{"formula": "InAlGa2Se6", "sg": "Cm", "xc": "MACE-MPA-0 (machine-learned potential)", "volume per atom [Å³ per atom]": 24.6}
{"formula": "tetragonal Li2 Pb1 Rb1 Se4", "sg": "I4mm", "xc": "r2SCAN meta-GGA", "remark": "doubtful: it includes the strain energy of another functional's geometry", "E_form [eV atom⁻¹]": -0.89}
{"formula": "hexagonal Al9 Co2 Eu1", "sg": "P6/mmm", "xc": "DFT (PBE)", "N(E) within ~0.4 eV of EF [states/eV per atom]": 0.491, "spin polarisation in the vicinity of the Fermi level [%]": 55.77, "highest spin moment of any atom [μB]": 6.593}
{"formula": "MnMoP2", "sg": "P-3m1", "xc": "r2SCAN meta-GGA", "magnetic moment [Bohr magnetons per atom]": 0.51}